Simulation summary

We ran LAK on r2SCAN geometries on an O atom (bonded to 3 In and 1 Zn; 2.98 Å from the defect) at interstitial H (charge +1; as a hydroxyl; nearest metals Zn at 2.4 Å, Zn at 2.5 Å, Ga at 2.6 Å, In at 2.8 Å and Zn at 2.8 Å) in a-InGaZnO4 (cooling rate 270 K/ps) (remark: such values missed their lab check; a learned potential made the glass; includes a lasting rearrangement of the glass) and found that its quadrupole coupling C_Q of ¹⁷O is 2.91 MHz.